{"formula": "CaRh2Ga9", "sg": "P6/mmm, No. 191", "xc": "r2SCAN", "reflectance (450 nm) [%]": 63, "reflectance (550 nm) [%]": 64, "reflectance (633 nm) [%]": 64, "reflectance (650 nm) [%]": 64}
{"formula": "PtSbS4", "sg": "C2/m, No. 12", "xc": "r2SCAN+rVV10", "field gradient Vzz (Sb) [×10²¹ V/m²]": 6.72, "field gradient's asymmetry (Sb)": 0.47, "quadrupole coupling size (Sb) [MHz]": 88.2, "highest NQR line (Sb) [MHz]": 25.5}
{"formula": "SrThN2", "sg": "R-3m", "xc": "r2SCAN", "energy of formation [eV/atom]": -1.53}
{"formula": "Pd3Zn2Al", "sg": "Cmmm, No. 65", "xc": "r2SCAN", "plasma frequency [eV]": 7.00, "rms Fermi velocity [×10⁵ m/s]": 8.64, "resistivity times mean free path [×10⁻¹⁶ Ω m²]": 9.08, "lowest plasma frequency [eV]": 6.60, "highest plasma frequency [eV]": 7.48, "resistivity times mean free path along best axis [×10⁻¹⁶ Ω m²]": 8.48}